Crystal	Symmetry	Method	Calculated lowest direct band-to-band transition energy minus band gap in DD-RSH-CAM [eV]
Sc6SeO12	R-3	DD-RSH-CAM with spin-orbit coupling	0.00
CdSc2O4	Pnma	DD-RSH-CAM with spin-orbit coupling	0.15
orthorhombic BaSc2Te4	Pnma, orthorhombic	DD-RSH-CAM with spin-orbit coupling	0.00
orthorhombic Sc4O4Se3	Amm2, orthorhombic	DD-RSH-CAM with spin-orbit coupling	0.00